Calculated properties

compound  system  functional  remark  ω(O-H), harmonic stretch [1/cm]  O–H bond length [Å]  Bader charge of H [e]
H interstitial in 1:1:1 (In:Ga:Mg) amorphous In-Ga-Mg oxide  charge: +1, species: hydroxyl, metal neighbors of O: Mg 2.10 Å, In 2.12 Å, Mg 2.34 Å, H to next O: 1.89 Å  r2SCAN  a learned potential made the glass; this method's wavenumbers just missed their lab check  3410  0.982  0.59
interstitial H in amorphous In-Ta oxide (In:Ta = 5:1)  charge +1, as a hydroxyl whose O is bonded to In at 2.24 Å, In at 2.30 Å, In at 2.31 Å, with the next O 2.11 Å from H  r2SCAN  a learned potential made the glass; this method's wavenumbers just missed their lab check  3686  0.968  0.57
H_i in a-In-W-O (In:W = 5:1)  charge +1, hydroxyl O bonded to In at 2.17 and 2.27 Å, next O at 2.29 Å from H  r2SCAN  a learned potential made the glass; this method's wavenumbers just missed their lab check  3632  0.973  0.59
H interstitial in 1:1:1 (In:Ga:Sn) amorphous In-Ga-Sn oxide  q = +1, hydroxyl, r(O–Ga) = 1.86 Å, r(O–Sn) = 2.06 Å, r(H···O) = 1.45 Å for the next-nearest O  r2SCAN  a learned potential made the glass; this method's wavenumbers just missed their lab check  2207  1.046  0.64
interstitial H in amorphous In2O3  charge -1, as a hydroxyl whose O is bonded to In at 2.24 Å, In at 2.33 Å, In at 2.34 Å, with the next O 2.04 Å from H  r2SCAN  a learned potential made the glass; this method's wavenumbers just missed their lab check  3643  0.971  0.56
H_i in a-In-Sb-O (In:Sb = 5:1)  q = -1, hydroxyl, r(O–Sb) = 2.07 Å, r(O–In) = 2.31 Å, r(H···O) = 1.85 Å for the next-nearest O  r2SCAN  a learned potential made the glass; this method's wavenumbers just missed their lab check  3334  0.986  0.60